Computed values

Calculations on Bi6Sn3CeLa2 (space group C2/m, no. 12) with DFT-LDA yield an average DOS within approximately ±0.4 eV of the Fermi level of 0.802 states/eV per atom.